Simulation summary

Calculations on a surface Ga atom (bonded to 3 O, and to 2 F of the adsorbate; 0.1 Å above the adsorbate-free surface's top heavy atom) beside reacted MoF6 (split into F4Mo (on Ga and O) and 2 × F (on Ga)) on bare (010) face of beta-Ga2O3 (0.73 nm⁻² coverage) with r2SCAN ΔSCF on r2SCAN+rVV10 geometries (remark: its lab check passed, but had no case like this; the surface is metastable, as it has a lower form; other products may be lower) yield a binding energy offset of the gallium 2p3/2 photoemission peak from the substrate's own peak of 0.97 eV, an initial-state component of the Ga 2p3/2 binding energy shift with respect to the substrate line of 0.65 eV and a screening component of the substrate-referenced gallium 2p3/2 binding-energy shift of 0.32 eV.
With HSE06 ΔSCF on r2SCAN+rVV10 geometries, we obtain for a surface Ga atom (bonded to 3 N, and to O of the adsorbate; 0.1 Å below the adsorbate-free surface's top heavy atom) beside intact adsorbed MeOH on bare GaN(10-10) (coverage 1.01 per nm²) (remark: its lab check passed, but had no case like this; at best metastable, as a reacted form is lower) a binding energy offset of the gallium 2p3/2 photoemission peak from the substrate's own peak of 0.55 eV.
Calculations on a Ga atom (bonded to 3 C, and to O of the surface) of intact adsorbed GaEt3 on β-Si3N4(0001) with 6.0 OH and 6.0 NH per nm² (coverage 0.67 per nm²) with PBEsol ΔSCF on r2SCAN+rVV10 geometries (remark: not checked against measurements; the surface is metastable, as it has a lower form) yield a Ga 2p3/2 core-level shift (CLS) vs. gas-phase TEGa Ga bonded to 3 C of -1.25 eV.
Calculations on a surface Ga atom (bonded to 3 As, and to N of the adsorbate; 0.2 Å below the adsorbate-free surface's top heavy atom) beside the adsorbed product of the step N2H4 → NHNH2* + H* (N2H4 dissociates at a bond to H) on clean GaAs(110) slab (0.74 nm⁻² coverage) with r2SCAN ΔSCF on r2SCAN+rVV10 geometries (remark: its lab check passed, but had no case like this; the product may have lower forms) yield a binding energy offset of the gallium 2p3/2 photoemission peak from the substrate's own peak of -0.05 eV, an initial-state component of the Ga 2p3/2 binding energy shift with respect to the substrate line of -0.41 eV and a screening component of the substrate-referenced gallium 2p3/2 binding-energy shift of 0.36 eV.